crystal, symmetry, system, method, volume [Å³/atom]
Cd5HgS4Se2, C2, -, rVV10, 24.2
N2H8AtCl, F-43m, under 3 GPa, PBEsol, 10.5